{"formula": "noncentrosymmetric orthorhombic Pca2₁ polymorph of Hf0.5Zr0.5O2", "case": "(111) film, biaxial strain ε = +2%, one quasi-random cation arrangement in a Hf16Zr16O64 cell", "xc": "DFT (PBEsol)", "remark": "not checked against measurements", "lattice constant a [Å]": 5.290, "lattice constant b [Å]": 5.076, "lattice constant c [Å]": 5.088}
{"formula": "zircon-type hafnium(IV) silicate", "case": "N dopant on an O site, charge 0, spin 1/2, about Cs symmetry, nucleus: Hf with 7 O at 2.11 to 2.31 Å and 1 N at 2.27 Å, 2.27 Å from the atom with the most spin", "xc": "r2SCAN on HSE06 geometries", "remark": "the isotropic part lacks core polarization", "isotropic ¹⁷⁷Hf hyperfine coupling a [MHz]": -18.0, "axial ¹⁷⁷Hf hyperfine coupling b (A∥ = a + 2b) [MHz]": -0.63}